DFT results

HfSnSe4 (P-3m1), +2% biaxial strain in the (0001) plane by r2SCAN+D3(BJ) (remark: without LO-TO splitting) => top zone-centre optical mode 254 cm⁻¹
Mn2Fe3Ga4 (P-3m1), at 12 GPa by r2SCAN meta-GGA => unit-cell parameter a 4.082 Å, c 7.595 Å, crystal density 8.431 g/cc, avg. NN distance rNN 2.464 Å, ⟨d⟩ from the Ga site to its 14 NNs 2.676 Å
PbMn2F6 (P-31m), spins ferromagnetic by LAK (remark: doubtful: it includes the strain energy of another functional's geometry) => heat of formation -3.0 eV per atom
MgFePd6 (Cmmm) by DFT (PBEsol) => DOS near EF (about ±0.4 eV) 0.896 states/eV per atom, spin polarization around the Fermi energy -22.35 %, maximum site-projected spin moment 3.231 Bohr magnetons, ΔE vs. I4mm order 0.299 meV per atom
NbWMo2Co12 (P-6m2) by PET-OMat-S (machine-learned potential) => G_VRH 123.9 GPa, Young's modulus (Voigt–Reuss–Hill average) 315.1 GPa, elastic constant C11 410.9 GPa, elastic constant C12 165.3 GPa, elastic constant C13 120.8 GPa, elastic constant C33 434.5 GPa
C14 TiCr2 (P6_3/mmc), at 6 GPa by r2SCAN+rVV10 => DOS near EF (about ±0.4 eV) 0.645 states/eV per atom
Ir4Sb4TeS3 (R3) by DFT (PBEsol) => bulk modulus K 153 GPa
MnRhCoGe (F-43m) by r2SCAN+SOC => DOS near EF (about ±0.2 eV) 0.266 states/eV per atom, maximum site-projected spin moment 3.592 Bohr magnetons, magnitude of the largest atomic orbital magnetic moment 0.033 Bohr magnetons
NbPtSe2Te2 (P-3m1) by r2SCAN+rVV10 => heat of formation -0.5 eV per atom
C10H2F4O2Te (P-1) by HSE06+D3 => calculated minimum vertical band gap 3.706 eV
In7GaAs4Bi4 (Pm), +1% uniaxial strain along [010], other dimensions held by r2SCAN meta-GGA => avg. NN distance rNN 2.708 Å, distance from bismuth to the closest atom in its first coordination shell 2.733 Å, longest Bi bond length in the first coordination shell 2.939 Å
Rb2AgLaCl6 (Fm-3m) by r2SCAN meta-GGA => volume per atom 32 Å³ per atom
K2MnI6 (Fm-3m) by HSE06 hybrid DFT => magnetic moment 0.3 μB per atom
RhSeBr (P3m1) by DFT-LDA => heat of formation -0.6 eV per atom
Au2NiIn (I4/mmm) by SevenNet-l3i5 (machine-learned potential) (remark: without LO-TO splitting) => top zone-centre optical mode 164 cm⁻¹
CuNbN2 (R-3m) by PET-OMAD-S (machine-learned potential) => volume per atom 12 Å³ per atom
SrLaAgZn (Cm) by DFT (PBEsol) => volume per atom 28 Å³ per atom
Cu2HgSiS2TeSe (P1), -1.5% biaxial strain in the (001) plane by DFT (PBEsol) => volume per atom 21 Å³ per atom
WCoCu (I4mm), on the lattice of WRuCu by AM05 => calculated E_gap 0.0 eV
NbWHf2Te8 (Pmm2) by rev-vdW-DF2 => volume per atom 28 Å³ per atom
Ru2In3Pb (Pmma) by DFT (PBEsol) => speed of sound (longitudinal, polycrystalline) 4.260 km/s, aggregate shear-wave velocity VS 2.317 km/s, θD from elastic constants 277.4 K
HgBe7S5Se3 (P3m1) by DD-r2SCANH => calculated E_gap 2.4 eV
cesium calcium iodide (Cmcm) by r2SCAN meta-GGA => volume per atom 45 Å³ per atom
Hg2Zn3SSe4 (R3m) by DFT (PBEsol) => volume per atom 24 Å³ per atom